Formula, Symmetry, Case, Theory, Remark, Surface energy σ [J m-2]
Y8RuCu2(110) surface, C2/m, 9.6 Å thick, HSE06, doubtful: it includes the strain energy of another functional's geometry, 1.1
VPt, P4/mmm, "(101) surface, 19.8 Å film", PBEsol, -, 2.5
Sc2W2C3(001) surface, C2/m, 10.3 Å thick, PBEsol, -, 2.4
Sc2CrH6, Fm-3m, "(111) surface, 11.2 Å film", LDA, doubtful: it includes the strain energy of another functional's geometry, 1.2
WPd2(100) surface, Immm, 6.9 Å thick, LDA, doubtful: it includes the strain energy of another functional's geometry, 3.1
FrAgF5(100) surface, C2/m, 4.4 Å thick, PET-MAD-S 1.6 (machine-learned potential), -, 0.2
TaNbSn(100) surface, I4mm, 7.0 Å thick, LDA, doubtful: it includes the strain energy of another functional's geometry, 2.4
HfNb2C3(10-10) surface, P-3m1, 8.3 Å thick, MACE-MPA-0 (machine-learned potential), -, 3.1
SrB6, Pm-3m, "(110) surface, 8.9 Å film", PBEsol, -, 3.0
Cd3S2Se(010) surface, Cc, 7.3 Å thick, r²SCAN, -, 0.4
SrRu2GeAs(100) surface, I4mm, 8.5 Å thick, HSE06, doubtful: it includes the strain energy of another functional's geometry, 1.6
NbWMo3, I4mm, "(110) surface, 4.5 Å film", PBEsol, -, 3.0
WNi2Cu(110) surface, P4/mmm, 3.8 Å thick, r²SCAN, -, 2.6
zircon-type holmium orthophosphate(110) surface, -, 9.8 Å thick, CHGNet 0.3.0 (machine-learned potential), -, 0.8
In5N2PAs2(11-20) surface, R3m, 7.9 Å thick, PBEsol, -, 0.4
In3PAs2, P-3m1, "(10-10) surface, 6.8 Å film", r²SCAN, -, 0.6
RuSbAs(100) surface, P21/c, 10.8 Å thick, HISS+SOC, doubtful: it includes the strain energy of another functional's geometry, 1.5
SrPt4Ga2(001) surface, P42/mnm, 10.0 Å thick, optB88-vdW, doubtful: it includes the strain energy of another functional's geometry, 1.6
Mg8Bi(100) surface, I4/mmm, 19.4 Å thick, LDA, doubtful: it includes the strain energy of another functional's geometry, 0.8
LaBiO4(001) surface, C2/c, 10.3 Å thick, SCAN+rVV10, doubtful: it includes the strain energy of another functional's geometry, 1.2
Mn2CoSb, F-43m, "(110) surface, 8.3 Å film", PBEsol, doubtful, 1.6
Fe5Ir(101) surface, P4/mmm, 8.0 Å thick, r2SCAN+rVV10, doubtful: it includes the strain energy of another functional's geometry, 3.0
Sc5Co2In4(100) surface, Pbam, 11.2 Å thick, PBEsol, -, 1.4
Ba2Pd6GaAs(10-10) surface, R-3m, 7.6 Å thick, r²SCAN, -, 0.9